DFT-PBEsol gives the band of the symmetric N-C stretch of CH3 bonded to N (mixed with the rock of CH3 bonded to N; Si-N stretch of N bonded to two C and Si; one mode per cell) at the reacting site after the step SiMe3(NMe2) → SiMe3* + NMe2* on Si(100)-p(2×2) (clean, buckled dimers) (1.2 nm² cell) (remark: the product may have lower forms) an average length of the bonds undergoing the stretching vibration of 1.445 angstrom.

rev-vdW-DF2 gives the band of the antisymmetric N-H stretch of hydrogen-bonded NH2 bonded to two Si (one mode per cell) at the reacting site after the step N-MoF5* + NH3 → N-MoF4(NH2)* + HF (earlier: MoF6 binds at N-H and loses F as HF; one surface proton had also moved) on β-Si3N4(0001) with 6.0 NH2/nm² and 6.0 NH/nm² (1.5 nm² cell) (remark: the product may have lower forms) an average length of the bonds undergoing the stretching vibration of 1.052 angstrom.

DFT-PBEsol predicts that the band of the Si-O stretch of O bonded to Hf and Si (mixed with the Hf-O stretch of O bonded to Hf and Si; one mode per cell) at the reacting site after the step Hf-O-H* + ZrCl4 → Hf-O-ZrCl3* + HCl (earlier: HfCl4 binds at O-H and loses Cl as HCl, then H2O replaces the grafted group's Cl with OH, releasing HCl (three times)) on (101)-oriented alpha-cristobalite SiO2 with 4.9 Q3 Si-OH surface sites per nm² (1.6 nm² cell) (remark: the product may have lower forms) has an average length of the bonds undergoing the stretching vibration of 1.626 angstrom.

DFT-PBEsol gives the band of the symmetric Ru-O stretch of OH bonded to three Ru (mixed with the skeletal bend at Ru bonded to O and 9 Ru; one mode per cell) at the reacting site after the step H2O → OH* + H* (H2O dissociates at a bond to H) on pristine Ru(0001) (1.0 nm² cell) (remark: the product may have lower forms) an average length of the bonds undergoing the stretching vibration of 2.154 angstrom.

r²SCAN+rVV10 predicts that the band of the symmetric C-H stretch of CH3 bonded to O (3 modes per cell) at the reacting site after the step O-H* + Hf(OMe)4 → O-Hf(OMe)3* + MeOH on hydroxylated α-Al2O3(0001) (15.3 bridging OH/nm²) (1.4 nm² cell) (remark: the product may have lower forms) has an average length of the bonds undergoing the stretching vibration of 1.101 angstrom and a Cartesian interatomic force constant along the bond of 27.5 eV/Å².

DFT-PBEsol predicts that the band of the Ge-O stretch of OH bonded to Ge (2 modes per cell) at the reacting site before the step O-H* + Hf(NMe2)4 → O-Hf(NMe2)3* + HNMe2 on Ge(100)-2×1 saturated with one OH and one H per dimer (OH groups aligned on one side of the row) (1.3 nm² cell) has an average length of the bonds undergoing the stretching vibration of 1.807 angstrom.

rev-vdW-DF2 gives the band of the antisymmetric Hf-O stretch of O bonded to three Hf (mixed with the skeletal bend at Hf bonded to Cl and six O; one mode per cell) at the reacting site after the step O-H* + HfCl4 → O-HfCl3* + HCl on hydroxyl-terminated monoclinic HfO2(-111) with 2.3 terminal and 2.3 bridged OH per nm² (1.3 nm² cell) (remark: the product may have lower forms) an average length of the bonds undergoing the stretching vibration of 2.030 angstrom.